| Crystal | Symmetry | Method | ⟨q_Bader⟩(Ta) [e] | ⟨q_Bader⟩(Cu) [e] | ⟨q_Bader⟩(Ga) [e] |
|---|---|---|---|---|---|
| Cu10Ga34Ta7 | Cmmm | r2SCAN meta-GGA | 0.80 | -0.25 | -0.09 |